Task: estimate the HSE06 on r²SCAN geometries result for an O atom (bonded to 2 In, 1 Ga and 1 Zn at 1.89 to 2.26 Å) in low-density amorphous InGaZnO$_4$ (5.53 g/cm³) (defect-free, melt-quenched sample 7) (remark: such values missed their lab check; a learned potential made the glass).
Answer: C_Q (e²qQ/h) of ¹⁷O -2.25 MHz